Computed values

Task: estimate the r²SCAN+rVV10 result for La4RhTe3 (lanthanum rhodium telluride) (P2/c).
Answer: total spin magnetic moment with spin-orbit coupling 0.89 μB per formula unit

Task: estimate the r²SCAN result for Zr2NiIr (P21/m).
Answer: N(EF) including spin-orbit coupling 0.75 per eV per atom and cohesive energy Ec including the spin-orbit interaction 6.27 eV atom⁻¹

Q: What does r²SCAN give for CaFeBN (P4/nmm)?
A: The ε1 at 633 nm is 5.1 and the imaginary part of the dielectric function at 633 nm is 7.6.

Task: estimate the r²SCAN shifted to the HSE06 gap result for RaMg(CO3)2 (R-3m).
Answer: refractive index in the long-wavelength limit 1.65, high-frequency dielectric constant 2.73, refractive index at 589 nm 1.67, optical anisotropy Δn in the long-wavelength limit 0.155, optical birefringence at 589 nm 0.163 and reciprocal dispersive power 72

Task: estimate the r²SCAN+U+rVV10 result for Tl2VBr4F2 (I4/mmm).
Answer: main component Vzz of the EFG tensor at Br 19.5 ×10²¹ V/m², η of the EFG at Br 0.05, abs(CQ) for Br 146 MHz, highest zero-field quadrupole resonance frequency of the Br nuclei 73.0 MHz, main component Vzz of the EFG tensor at F 3.02 ×10²¹ V/m² and η of the EFG at F 0.00

Q: What does r²SCAN give for the Pd-Ag-Au compound PdAgAu (C2/m)?
A: The N(EF) including spin-orbit coupling is 0.31 per eV per atom.

Q: What does r²SCAN+rVV10 give for Cu2BrCl3 (C2/m)?
A: The magnetic moment per atom is 0.0 Bohr magnetons per atom.

Task: estimate the r²SCAN+rVV10 result for Ca3AsP2 (P-62m).
Answer: main component Vzz of the EFG tensor at As 30.1 ×10²¹ V/m², η of the EFG at As 0.00, abs(CQ) for As 226 MHz, highest zero-field quadrupole resonance frequency of the As nuclei 113 MHz, main component Vzz of the EFG tensor at P 12.7 ×10²¹ V/m² and η of the EFG at P 0.00

Q: What does r²SCAN give for the V-Rh-Zn compound VRh4Zn3 (R-3m)?
A: The unscreened Drude plasma frequency ħω_p is 3.17 eV, the minimum unscreened plasma energy over polarizations is 2.58 eV, the energy of the lowest plasmon mode is 14.31 eV, the αs (opaque sample) is 39 %, the visible transmittance T_vis at a film thickness of 10 nm is 11 % and the spectral extent of optical hyperbolicity is 0.00 eV.

Q: What does r²SCAN shifted to the HSE06 gap give for Gd2Cu(SeO3)4 (P21/c)?
A: The refractive index at 589 nm nearly normal to the bc plane is 1.87, the refractive index n along [010] at λ = 589 nm is 1.88 and the refractive index n for 589 nm light polarised at 3° to the c axis is 1.94.

Q: What does r²SCAN+rVV10 give for Cs2Y2SeS3 (P3m1)?
A: The average net Bader charge per Cs atom is 0.78 e, the average net Bader charge per Y atom is 2.03 e, the average net Bader charge per Se atom is -1.36 e and the average net Bader charge per S atom is -1.42 e.

Q: What does r²SCAN give for the Ni-Ir-Ga compound Ni3IrGa4 (I4/mmm)?
A: The σ_abs/V for a small spherical nanoparticle in water at λ = 400–700 nm is 19 μm²/μm³ and the σ_abs/V for a small spherical nanoparticle in water at λ = 700–1350 nm is 6.7 μm²/μm³.

Q: What does r²SCAN give for the Y-Cu-In compound Y4CuIn3 (P4/mmm) (remark: metallic, and in good metals electrons carry most of the heat)?
A: The ratio of bulk to shear moduli (K/G) is 2.00, the speed of sound (longitudinal) is 4.14 km s⁻¹, the shear wave velocity is 2.27 km s⁻¹, the average sound velocity is 2.53 km s⁻¹, the characteristic Debye temperature Θ is 257 K and the theoretical minimum κL is 0.56 W/m-K.

Task: estimate the r²SCAN result for K3MnH5 (potassium manganese hydride) (I4/mcm).
Answer: average net Bader charge per K atom 0.80 e, average net Bader charge per Mn atom 0.97 e and average net Bader charge per H atom -0.67 e

Task: estimate the r²SCAN result for the Ti-W-Mn compound Ti5WMn6 (Cmmm).
Answer: Ti-3d N(EF) per eV per Ti atom 0.45, W-5d N(EF) per eV per W atom 0.19 and Mn-3d N(EF) per eV per Mn atom 0.85

Task: estimate the r²SCAN result for Ca3PdIn3Ge2 (calcium palladium indium germanide) (P-62m).
Answer: optical reflectivity R at 450 nm 52 %, optical reflectivity R at 550 nm 59 %, optical reflectivity R at 633 nm 57 % and optical reflectivity R at 650 nm 55 %

Task: estimate the r²SCAN result for Ce3Ru4Ge13 (cerium ruthenium germanide) (P4_2mc).
Answer: volume 18 Å³/atom

Task: estimate the r²SCAN result for LaYZnGa (F-43m).
Answer: interband part of Im ε(ω) at a photon energy of 0.5 eV 31, interband part of Im ε(ω) at a photon energy of 0.75 eV 28, interband part of Im ε(ω) at a photon energy of 1 eV 21, interband part of Im ε(ω) at a photon energy of 1.25 eV 24, interband part of Im ε(ω) at a photon energy of 1.5 eV 38 and interband part of Im ε(ω) at a photon energy of 2 eV 24

Task: estimate the r²SCAN result for the Y-Sc-Pd-Al compound YScPd2Al4 (Amm2).
Answer: unscreened Drude plasma frequency ħω_p 3.83 eV, minimum unscreened plasma energy over polarizations 2.93 eV, energy of the lowest plasmon mode 15.05 eV, plasmonic figure of merit −ε′/ε″ at 633 nm 0.15, αs (opaque sample) 43 % and visible transmittance T_vis at a film thickness of 10 nm 25 %

Q: What does r²SCAN give for NaCdF4 (sodium cadmium fluoride) (P2_1/c)?
A: The Cd–F nearest-neighbor distance is 2.05 angstrom and the Na–F nearest-neighbor distance is 2.27 angstrom.

Q: What does r²SCAN+rVV10 give for Rb2PbSb2 (rubidium lead antimonide) (C2/m)?
A: The heat of formation is -0.4 eV atom⁻¹.

Task: estimate the r²SCAN+rVV10 result for C6H4BrHgNO2 (C2/c).
Answer: C 2p electron count per atom (filled states) 2.6, VBM-referenced center of mass of the occupied C 2p partial DOS -5.03 eV, O 2p electron count per atom (filled states) 4.7, VBM-referenced center of mass of the occupied O 2p partial DOS -2.80 eV, Br 4p electron count per atom (filled states) 5.5 and VBM-referenced center of mass of the occupied Br 4p partial DOS -1.48 eV

Task: estimate the r²SCAN+rVV10 result for Tl2BiSbTe4 (P2/m).
Answer: energy separation between the two highest valence bands 0.34 eV

Q: What does r²SCAN give for Gd2Ti2O5S2 (I4/mmm)?
A: The average net Bader charge per Gd atom is 2.03 e, the average net Bader charge per Ti atom is 2.33 e, the average net Bader charge per O atom is -1.23 e and the average net Bader charge per S atom is -1.27 e.

Task: estimate the r²SCAN result for Y6Pd5Pt (Cmmm).
Answer: plasma frequency ωp 5.79 eV, root-mean-square Fermi velocity 7.01 ×10⁵ m/s, ρ·λ 10.6 ×10⁻¹⁶ Ω m², minimum plasma frequency 5.55 eV, maximum plasma frequency 6.02 eV and ρλ product along the best axis 9.91 ×10⁻¹⁶ Ω m²

Task: estimate the r²SCAN+rVV10 shifted to the HSE06 gap result for Cd2TeS (R3m).
Answer: refractive index for 589 nm light polarised normal to the c axis 2.63 and c-axis refractive index at 589 nm 2.77

Task: estimate the r²SCAN result for TiOsP (P-62m).
Answer: main component Vzz of the EFG tensor at Ti -2.45 ×10²¹ V/m², η of the EFG at Ti 0.61, abs(CQ) for Ti 14.7 MHz and highest zero-field quadrupole resonance frequency of the Ti nuclei 3.02 MHz

Q: What does r²SCAN + spin-orbit coupling give for K2Li2CeO4 (potassium lithium cerium oxide) (C2/m)?
A: The band gap Eg including spin-orbit coupling (r2SCAN) is 2.53 eV.

Task: estimate the r²SCAN result for Li2CrUS4 (lithium chromium uranium sulfide) (P2/m).
Answer: magnetic moment per atom 0.8 Bohr magnetons per atom

Q: What does r²SCAN+rVV10 give for Rb2Th2Se5 (Cmce)?
A: The average net Bader charge per Rb atom is 0.80 e, the average net Bader charge per Th atom is 2.22 e and the average net Bader charge per Se atom is -1.21 e.

Q: What does r²SCAN+U+rVV10 give for Rb6MnI8 (R-3)?
A: The size of the spin moment per manganese atom with spin-orbit interaction included is 4.67 μ_B and the total spin magnetic moment with spin-orbit coupling is 5.00 μB per formula unit.

Task: estimate the r²SCAN+rVV10 result for K2TeBr2Cl4 (I4/m).
Answer: abs(CQ) for Cl 31.6 MHz and highest zero-field quadrupole resonance frequency of the Cl nuclei 15.9 MHz